{"formula": "model of the nitrided SiO2–4H-SiC(11-20) interface", "case": "C atom (bonded to 4 Si at 1.86 to 1.89 Å; 2.2 Å from the defect's centre; 6.8 Å into the 4H-SiC from the interface) at interstitial H (charge -1; 6.8 Å into the 4H-SiC from the interface) in a stack", "xc": "r2SCAN ΔSCF on HSE06 geometries", "remark": "atoms' shifts narrowly missed their lab check; one small model of the interface", "C 1s binding energy minus its average over interior sites of the 4H-SiC without the defect [eV]": -0.71}
{"formula": "amorphous In-Ga-Zn oxide (In:Ga:Zn = 10:1:1)", "case": "O atom (bonded to 3 In at 2.04 to 2.23 Å), defect-free, quenched sample 7", "xc": "LAK on r2SCAN geometries", "remark": "such values missed their lab check; a learned potential made the glass", "¹⁷O quadrupolar coupling constant C_Q [MHz]": 5.23}
{"formula": "P6_3mc GaN with a substitutional Zr_Ga concentration of 6.1×10²⁰ cm⁻³ (1.39% of Ga sites)", "case": "periodic array of neutral dopants, at the undoped r2SCAN lattice, no spin-orbit coupling", "xc": "LAK on r2SCAN geometries", "remark": "not checked against measurements", "E_F − E_C [eV]": 0.909}
{"formula": "reactant complex of the gas-phase abstraction Mo((CH3)3CN)2(N(CH3)2)2 + CH3 → Mo(CH3C(CH2)(CH3)N)((CH3)3CN)(N(CH3)2)2 + CH4", "case": "doublet", "xc": "ωB97M-V//ωB97X-D3(BJ)", "remark": "not checked against measurements", "relative enthalpy at 298 K (vs. separated reactants) [kJ/mol]": -9.3}
{"formula": "gaseous dmp", "case": "name: 3-dimethylaminopropyl radical", "xc": "G0W0@ωB97X-D3(BJ)//ωB97X-D3(BJ)", "remark": "not checked against measurements", "binding energy of occupied level 13, counted from the highest, with levels of like energy grouped [eV]": 18.8, "binding energy of occupied level 14, counted from the highest, with levels of like energy grouped [eV]": 20.0, "binding energy of occupied level 15, counted from the highest, with levels of like energy grouped [eV]": 20.4, "binding energy of occupied level 16, counted from the highest, with levels of like energy grouped [eV]": 22.1, "binding energy of occupied level 17, counted from the highest, with levels of like energy grouped [eV]": 22.9, "binding energy of occupied level 18, counted from the highest, with levels of like energy grouped [eV]": 24.7}
{"formula": "A-lanthanum sesquioxide", "case": "nearest-neighbor H_i–Hf_La pair, charge -1, spin 1/2, about Cs symmetry, nucleus: La with 7 O at 2.39 to 2.93 Å, with the most spin, mean of 2 alike", "xc": "r2SCAN on HSE06 geometries", "remark": "hardly checked against measurements for such a metal; a lower, rearranged state exists; the cell is far too small for this state; the orbital term is left out, and may be large; the isotropic part lacks core polarization", "¹³⁹La isotropic hyperfine coupling constant [MHz]": 24.8, "¹³⁹La dipolar hyperfine term A_dip (A∥ = A_iso + 2A_dip) [MHz]": 8.20}
{"formula": "amorphous Ga-Zn oxide (Ga:Zn = 2:1)", "case": "Zn atom (bonded to 4 O; 3.88 Å from the defect) at an O vacancy with one H 2.5 Å away (charge -1; as H on metal; the missing O was bonded to 2 Ga and 2 Zn; the metals nearest to the vacant site are Zn at 1.6 Å, Ga at 2.1 Å, Ga at 2.2 Å, Zn at 2.4 Å and Ga at 3.6 Å)", "xc": "HSE06 on r2SCAN geometries", "remark": "such values missed their lab check; a learned potential made the glass; metals trap two of the electrons", "⁶⁷Zn quadrupole coupling C_Q (eQV_zz/h) [MHz]": -21.9}
{"formula": "corundum (aluminum(III) oxide)", "case": "nearest-neighbor Cu_i–Ca_Al pair, in its lowest form at each charge", "xc": "DFT-r2SCAN", "remark": "not checked against measurements", "ΔV_rel (q = +2, E_F = E_V) [Å^3]": 25.3, "defect relaxation volume in charge state +2 at E_F = E_CBM [Å^3]": 41.2}
{"formula": "hydroxylated monoclinic ZrO2(001), with 7.5 bridging OH per nm²", "case": "C atom (in C9H24N3Zr; bonded to 2 H, N and C; one of 3 alike) of the adsorbed product of the step O-H* + Zr(NEtMe)4 → O-Zr(NEtMe)3* + HNEtMe, coverage 0.93 per nm²", "xc": "PBEsol ΔSCF on r2SCAN+rVV10 geometries", "remark": "its lab check passed, but had no case like this; the product may have lower forms", "C 1s BE (vs. E_vac of the adsorbate-free surface, one-point calibration to experiment) [eV]": 290.42}
{"formula": "a single Sb adatom on β-Si3N4(10-10) with 4.5 NH2 and 4.5 NH per nm²", "case": "unreacted with the surface", "xc": "rev-vdW-DF2", "remark": "the same calculation in r2SCAN+rVV10 missed its lab check", "energy released on adsorbing a free atom from vacuum (positive if exothermic) [eV]": 0.57}
{"formula": "wurtzite gallium mononitride", "sg": "P63mc", "case": "W_i, charge +1, spin 1/2, about Cs symmetry", "xc": "r2SCAN on HSE06 geometries", "sum of Ga atomic spin populations [electrons]": 0.16, "sum of N atomic spin populations [electrons]": 0.25, "sum of W atomic spin populations [electrons]": 0.59}
{"formula": "reaction Ru(CH2CHCH2)2(cod)* → Ru(CH2CHCH2)(CH2CCH2)(cod)* + H* on Ru(0001) precovered with 10.1 H per nm²", "case": "1.59 nm² cell, cod: 1,5-cyclooctadiene", "xc": "rev-vdW-DF2", "remark": "the search may have missed a lower arrangement of the layer", "length of the breaking C-H bond in the transition state [angstrom]": 1.67, "magnitude of the imaginary frequency at the transition state in the rigid-slab approximation [cm⁻¹]": 872, "q_ads(TS), net Bader charge [e]": -0.35, "E_ZPE(TS) − E_ZPE(IS) [eV]": -0.23}
{"formula": "Ti atom inserted into amorphous HfO2", "case": "charge +4, mean over cells", "xc": "DFT-r2SCAN", "remark": "a learned potential made the glass; a saddle is unconfirmed", "Q_Bader(Ti) at the saddle point of the migration path [e]": 2.25, "saddle-point net spin moment for migration [Bohr magnetons]": 0.0, "NN distance of Ti (migration transition state, TS) [angstrom]": 1.79, "elastic strain energy of the glass network at the migration transition state [eV]": 9.77}
{"formula": "amorphous Ga-Zn-O with Ga:Zn = 1:1", "case": "O atom (bonded to 1 Ga and 2 Zn; 3.80 Å from the defect) at interstitial H (charge -1; as a hydroxyl; nearest metals Zn at 2.2 Å, Zn at 2.4 Å, Ga at 2.5 Å, Ga at 3.0 Å and Ga at 3.0 Å)", "xc": "LAK on r2SCAN geometries", "remark": "such values missed their lab check; a learned potential made the glass; metals trap two of the electrons; includes a lasting rearrangement of the glass", "¹⁷O quadrupolar coupling constant C_Q [MHz]": 5.14}
{"formula": "an As vacancy near the interface of Al2O3 on Ga-terminated GaAs(001)", "case": "1.7 Å into the GaAs from interface 1, the upper cation-terminated (001) face of GaAs against Al2O3", "xc": "HISS", "remark": "one site in one model; a metastable level in HSE06; the defect moves or rebonds away from this site; the same calculation in HSE06 missed its lab check", "trap energy E_T − E_V for the -2/-3 transition, with respect to the GaAs valence band [eV]": 0.67}
{"formula": "In0.5Ga0.5As(110) + 8.2 Cl/nm² (adsorbed on the bare surface)", "case": "removal of one surface atom as InCl(g), 1.46 nm² cell", "xc": "rev-vdW-DF2//r2SCAN+rVV10", "remark": "not checked against measurements; a rebuilt layer, which a real surface needn't reach; an upper bound; the alloy is an ordered stand-in", "E_rem, lowest value among the sites found, any ligands sourced from the surface [eV]": 1.09}
{"formula": "o-hafnium(IV) oxide", "sg": "Pca21", "case": "nearest-neighbor Ti_Hf–F_O pair, charge +2, spin 1/2, on the O site with 3 Hf at a mean 2.10 Å, about C1 symmetry, nucleus: F with 2 Hf at 2.10 to 2.22 Å and 1 Ti at 2.47 Å, part of the defect, 2.77 Å from the atom with the most spin", "xc": "DD-PBE0 on HSE06 geometries", "remark": "the electron may be partly the host's own", "a_iso(¹⁹F) [MHz]": -8.73, "¹⁹F axial hyperfine parameter (A∥ − a_iso)/2 [MHz]": 1.47, "net spin within the atom's Voronoi cell [electrons]": -0.002}
{"formula": "Si self-diffusion along the Σ11 (113)[1-10] symmetric tilt grain boundary in diamond-cubic Si", "case": "charge 0", "xc": "DD-PBE0", "remark": "not checked against measurements", "Si self-interstitial atom formation energy [eV]": 2.34}
{"formula": "otherwise H-covered Ge(001)-2×1", "case": "reaction Br* + H* → HBr(g) (recombinative desorption) at facing atoms of two dimer rows (Ge-Br and Sn-H), 2.56 nm² cell", "xc": "RPBE//r2SCAN+rVV10", "remark": "r2SCAN+rVV10 missed its lab check on barriers; a spin crossing wasn't calculated; a state with two lone dangling bonds may have a lower, spin-polarized form; no saddle was found", "activation energy barrier (E_a) [eV]": 1.73}
{"formula": "first transition state in the aqueous cleavage of the Ge-Ge bond of Ge(OGeH3)3-GeH3 (a cluster model of germanium under its native oxide) by HF", "case": "3 further explicit waters, etchant at 1 mol/L, associative path; at this point: Ge-F forms and 2 H transfers", "xc": "ωB97M-V/SMD//B3LYP-D4", "WBI of the Ge–Ge bond to the leaving group": 0.91, "intrinsic atomic orbital (IAO) charge on the Ge center [e]": 1.30, "IAO charge q(Ge) of the leaving atom [e]": 0.30, "Wiberg bond index (WBI) for the incipient Ge–F bond": 0.09}
{"formula": "bare (111)-oriented Ir", "case": "band of the Ir-C stretch of CH2 bonded to C and Ir (mixed with the skeletal bend at CH bonded to two C, Ir and Pt; skeletal bend at C bonded to three C and Pt; one mode per cell) at the reacting site after the step Pt(MeCp)Me3 → C9H15Pt* + H* (Pt(MeCp)Me3 dissociates at a C-H bond of the ring's methyl), 1.0 nm² cell", "xc": "rev-vdW-DF2", "remark": "the product may have lower forms", "average length of the stretching bonds [angstrom]": 2.140}
{"formula": "gaseous SO2I2", "case": "name: diiododioxosulfur", "xc": "G0W0@ωB97X-D3(BJ)//ωB97X-D3(BJ)", "binding energy of occupied level 1, counted from the highest, with levels of like energy grouped [eV]": 10.3, "binding energy of occupied level 2, counted from the highest, with levels of like energy grouped [eV]": 10.5, "binding energy of occupied level 3, counted from the highest, with levels of like energy grouped [eV]": 10.7, "binding energy of occupied level 4, counted from the highest, with levels of like energy grouped [eV]": 11.2, "binding energy of occupied level 5, counted from the highest, with levels of like energy grouped [eV]": 11.4, "binding energy of occupied level 6, counted from the highest, with levels of like energy grouped [eV]": 13.0}
{"formula": "reaction Ni(tmeda)Cl2(g) + 4/7 N2O(g) → Ni(s) + 6/7 tmeda(g) + 2/7 HCN(g) + 4/7 CO(g) + 4/7 N2(g) + 2 HCl(g)", "case": "tmeda: tetramethylethylenediamine", "xc": "CCSD(T) with measured sublimation enthalpies", "heat of reaction at 298 K (ΔH) [eV]": 0.72}
{"formula": "the reaction cyclo[CH2CH2CHCHCH]* → CpH* + H* on Al/Cu-terminated η2-CuAl(001) (axes b < c < a)", "xc": "r2SCAN+rVV10//rev-vdW-DF2", "remark": "not checked against measurements", "reaction energy relative to isolated adsorbed species, without coadsorbate interactions [eV]": 0.11}
{"formula": "wurtzite ZnO", "sg": "P63mc", "case": "Al on Zn's site next to Cu on Zn's site, charge +1, spin 1/2, about Cs symmetry, nucleus: O with 1 Cu at 1.93 Å and 3 Zn at 1.97 to 1.99 Å, 1.93 Å from the atom with the most spin, mean of 2 alike", "xc": "PBEsol on HSE06 geometries", "¹⁷O A_iso [MHz]": -10.8, "¹⁷O anisotropic HFCC A_aniso (A∥ = A_iso + 2A_aniso) [MHz]": -14.2, "¹⁷O NQCC [MHz]": -1.43, "net spin within the atom's Voronoi cell [electrons]": 0.085}
{"formula": "La-doped polar orthorhombic HfO2 (Pca2₁) with La on 6.25% of cation sites and charge-compensating vacancies on 1.56% of O sites", "case": "(001) film at 0% biaxial strain, one quasi-random Hf30La2O63 cell", "xc": "r2SCAN+rVV10", "average AIM (Bader) charge of La [e]": 2.14, "average AIM (Bader) charge of Hf [e]": 2.72, "average AIM (Bader) charge of O [e]": -1.37}
{"formula": "magnesium aluminium oxide (MgAl2O4)", "sg": "Fd-3m", "case": "spinel structure, in shear on (111) along [1-10], other stresses relaxed", "xc": "HSE06 on r2SCAN geometries", "remark": "the same calculation in r2SCAN missed its lab check; in r2SCAN an instability sets in before the peak", "ideal shear strength τ_max (estimated at the strain where the r2SCAN stress peaks) [GPa]": 18.3}
{"formula": "Ti", "sg": "P63/mmc", "case": "Ar migration by the interstitial mechanism, at the highest saddle for diffusion within the (001) plane, Ar next to 6 Ti, host Ti displaced off the lattice sites", "xc": "DFT-r2SCAN", "remark": "rough, from a coarse k-mesh", "relaxation volume [Å^3]": 22.9}
{"formula": "α-cristobalite SiO2(101) slab bearing 4.9 single silanols (≡Si-OH) per square nanometer of surface", "case": "band of the antisymmetric Al-O stretch of OH bonded to Al (one mode per cell) at the reacting site before the step Al-O-H* + HfCl4 → Al-O-HfCl3* + HCl (earlier: AlMe3 monomer binds at O-H and loses Me as CH4, then H2O replaces the grafted group's Me with OH, releasing CH4 (twice)), 1.6 nm² cell", "xc": "rev-vdW-DF2", "remark": "not checked against measurements", "surface-normal component of the infrared intensity per cell [km/mol]": 9.0}
{"formula": "interstitial H near the interface of GeO2 on Ge(001)", "case": "0.1 Å into the Ge from interface 2, bonded to 1 O at charge +1, bonded to 1 O at charge -1", "xc": "DFT-r2SCAN", "remark": "one site in one model; one charge is only metastable; the H stays a proton, with its electrons on the stack's own atoms; the same calculation in HSE06 missed its lab check", "energy of the +1/0 charge transition level above the valence-band maximum of germanium [eV]": 0.65, "energy of the +1/-1 charge transition level above the valence-band maximum of germanium [eV]": 0.31, "energy of the 0/-1 charge transition level above the valence-band maximum of germanium [eV]": -0.04}
{"formula": "the aqueous oxidation of the Si-Si bond of Si(OH)3-SiH2CH3 (a cluster model of carbon-doped silicon) by peracetic acid", "case": "3 further explicit waters, etchant at 1 mol/L, multistep oxidation", "xc": "ωB97M-V/SMD//B3LYP-D4", "remark": "this method missed its lab check", "ΔE_elec of the reactant complex vs. separated reactants [kJ/mol]": -38.9, "electronic energy of TS1 (Si–O bond formation and H transfer) relative to the separated reactants [kJ/mol]": 11.0, "electronic energy of the first intermediate (adduct) relative to the separated reactants [kJ/mol]": 0.3, "TS2 electronic energy (H transfer, vs. free reactants) [kJ/mol]": -0.7, "electronic energy of the adduct intermediate IM2 with respect to the separated reactants [kJ/mol]": -15.7, "electronic energy of the third transition state relative to the separated reactants (Si-O forms, Si-Si breaks, O-O breaks and H transfer) [kJ/mol]": 12.7}
{"formula": "single gold adatom at an A-type step, with its square microfacet, on Ag(111)", "xc": "transition-state theory on PBEsol with r2SCAN+rVV10's prefactor", "remark": "the same calculation in r2SCAN+rVV10 missed its lab check on barriers; the prefactor is assumed, and may be tenfold off", "step-edge exchange rate per path for adatom descent at 25 °C [s⁻¹]": 3.1e+07, "step-edge exchange rate per path for adatom descent at 100 °C [s⁻¹]": 2.6e+08, "step-edge exchange rate per path for adatom descent at 250 °C [s⁻¹]": 2.9e+09, "step-edge exchange rate per path for adatom descent at 400 °C [s⁻¹]": 1.1e+10}